Simulation summary

Crystal & Space group & Method & Result \\
\hline
monoclinic Ga$_2$BeSiN$_4$ & Pc & an optimally tuned hybrid (PBE-based, with a spin-orbit correction) & calculated excess of the least direct gap over the band gap, by the optimally tuned hybrid 0.00 eV \\
orthorhombic AlLiCs$_2$As$_2$ & Ibam & an optimally tuned hybrid (PBE-based, with a spin-orbit correction) & calculated excess of the least direct gap over the band gap, by the optimally tuned hybrid 0.04 eV \\
CuCdGaS3 & Cm & an optimally tuned hybrid (PBE-based, with a spin-orbit correction) & calculated excess of the least direct gap over the band gap, by the optimally tuned hybrid 0.00 eV \\
cubic AlAuHf & F-43m & an optimally tuned hybrid (PBE-based, with a spin-orbit correction) & calculated excess of the least direct gap over the band gap, by the optimally tuned hybrid 0.23 eV \\
tetragonal AlCsSi$_4$Te$_{10}$ & I-4 & an optimally tuned hybrid (PBE-based, with a spin-orbit correction) & calculated excess of the least direct gap over the band gap, by the optimally tuned hybrid 0.05 eV \\
trigonal Bi$_2$BaO$_6$ & P-31m & an optimally tuned hybrid (PBE-based, with a spin-orbit correction) & calculated excess of the least direct gap over the band gap, by the optimally tuned hybrid 0.03 eV \\
tetragonal TaGaO$_4$ & I4$_1$md & an optimally tuned hybrid (PBE-based, with a spin-orbit correction) & calculated excess of the least direct gap over the band gap, by the optimally tuned hybrid 0.00 eV \\
triclinic GaPdF$_7$ & P-1 & an optimally tuned hybrid (PBE-based, with a spin-orbit correction) & calculated excess of the least direct gap over the band gap, by the optimally tuned hybrid 0.10 eV \\
Mg2HfTiN4 & C2/c & an optimally tuned hybrid (PBE-based, with a spin-orbit correction) & calculated excess of the least direct gap over the band gap, by the optimally tuned hybrid 0.00 eV \\
KBaNbS4 & Pnma & an optimally tuned hybrid (PBE-based, with a spin-orbit correction) & calculated excess of the least direct gap over the band gap, by the optimally tuned hybrid 0.00 eV \\
tetragonal ordered Mg$_{0.8}$Cd$_{0.2}$S & I-4 & an optimally tuned hybrid (PBE-based, with a spin-orbit correction) & calculated excess of the least direct gap over the band gap, by the optimally tuned hybrid 0.00 eV \\
tetragonal CuPS$_3$ & P4$_2$/mnm & an optimally tuned hybrid (PBE-based, with a spin-orbit correction) & calculated excess of the least direct gap over the band gap, by the optimally tuned hybrid 0.14 eV \\
monoclinic ScSbO$_4$ & P2$_1$/c & an optimally tuned hybrid (PBE-based, with a spin-orbit correction) & calculated excess of the least direct gap over the band gap, by the optimally tuned hybrid 0.00 eV \\
chalcopyrite GaCuTe$_2$ & - & an optimally tuned hybrid (PBE-based, with a spin-orbit correction) & calculated excess of the least direct gap over the band gap, by the optimally tuned hybrid 0.00 eV \\
tetragonal SrTiO3 & I4/mcm & an optimally tuned hybrid (PBE-based, with a spin-orbit correction) & calculated excess of the least direct gap over the band gap, by the optimally tuned hybrid 0.00 eV \\
tetragonal Al$_2$CdSiSb$_4$ & I-42m & an optimally tuned hybrid (PBE-based, with a spin-orbit correction) & calculated excess of the least direct gap over the band gap, by the optimally tuned hybrid 0.20 eV \\
orthorhombic InLaSrS$_4$ & Pnma & an optimally tuned hybrid (PBE-based, with a spin-orbit correction) & calculated excess of the least direct gap over the band gap, by the optimally tuned hybrid 0.02 eV \\
Ir2Si3S3 & R-3 & an optimally tuned hybrid (PBE-based, with a spin-orbit correction) & calculated excess of the least direct gap over the band gap, by the optimally tuned hybrid 0.32 eV \\
rhombohedral AlSiTe & R-3m & an optimally tuned hybrid (PBE-based, with a spin-orbit correction) & calculated excess of the least direct gap over the band gap, by the optimally tuned hybrid 0.39 eV \\
tetragonal Ag$_2$KSbS$_4$ & I-42m & an optimally tuned hybrid (PBE-based, with a spin-orbit correction) & calculated excess of the least direct gap over the band gap, by the optimally tuned hybrid 0.89 eV \\
monoclinic BiLiNa$_2$O$_4$ & P2/c & an optimally tuned hybrid (PBE-based, with a spin-orbit correction) & calculated excess of the least direct gap over the band gap, by the optimally tuned hybrid 0.14 eV \\
tetragonal ScCsTe$_2$ & I4/mcm & an optimally tuned hybrid (PBE-based, with a spin-orbit correction) & calculated excess of the least direct gap over the band gap, by the optimally tuned hybrid 0.00 eV \\
orthorhombic PdSr$_2$O$_3$ & Immm & an optimally tuned hybrid (PBE-based, with a spin-orbit correction) & calculated excess of the least direct gap over the band gap, by the optimally tuned hybrid 0.28 eV \\
CaY2HfSe6 & C2/m & an optimally tuned hybrid (PBE-based, with a spin-orbit correction) & calculated excess of the least direct gap over the band gap, by the optimally tuned hybrid 0.71 eV \\
triclinic BiK$_2$S$_2$ & P-1 & an optimally tuned hybrid (PBE-based, with a spin-orbit correction) & calculated excess of the least direct gap over the band gap, by the optimally tuned hybrid 0.03 eV \\
LiInO2 & R-3m & an optimally tuned hybrid (PBE-based, with a spin-orbit correction) & calculated excess of the least direct gap over the band gap, by the optimally tuned hybrid 0.14 eV \\
Li4Ca3Si2N6 & C2/m & an optimally tuned hybrid (PBE-based) & calculated excess of the least direct gap over the band gap, by the optimally tuned hybrid 0.23 eV; tuned share of exact exchange at short range 25.0 %; spread of the Wannier function that it's tuned on 1.50 Å² \\
HfAs2O7 & P21 & an optimally tuned hybrid (PBE-based, with a spin-orbit correction) & calculated excess of the least direct gap over the band gap, by the optimally tuned hybrid 0.00 eV \\
tetragonal GaCsTe$_2$ & I4/mcm & an optimally tuned hybrid (PBE-based, with a spin-orbit correction) & calculated excess of the least direct gap over the band gap, by the optimally tuned hybrid 0.75 eV \\
FeSi-type RuSi & - & an optimally tuned hybrid (PBE-based, with a spin-orbit correction) & calculated excess of the least direct gap over the band gap, by the optimally tuned hybrid 0.10 eV \\
LiNbO3-type SnZnO$_3$ & - & an optimally tuned hybrid (PBE-based, with a spin-orbit correction) & calculated excess of the least direct gap over the band gap, by the optimally tuned hybrid 0.00 eV \\
Cs3BiSe3 & P213 & an optimally tuned hybrid (PBE-based, with a spin-orbit correction) & calculated excess of the least direct gap over the band gap, by the optimally tuned hybrid 0.00 eV \\